Task: estimate the optB88-vdW//rev-vdW-DF2 result for the reaction CH3C(CH)CH3* → CH3C(C)CH3* + H* on Ru(10-15) (remark: the same calculation in rev-vdW-DF2 missed its lab check).
Answer: activation energy (Ea) relative to the adsorbed reactant state 0.30 eV

Q: What does r2SCAN+rVV10//rev-vdW-DF2 give for SiH2F2* dissociation to SiH2F* + F* at the (321) surface of molybdenum (remark: the same calculation in rev-vdW-DF2 missed its lab check; it probably has a faster way to split; further bonds break past the saddle)?
A: The activation energy (Ea) relative to the adsorbed reactant state is 0.36 eV and the ETS − E(gas-phase reactant) is -1.98 eV.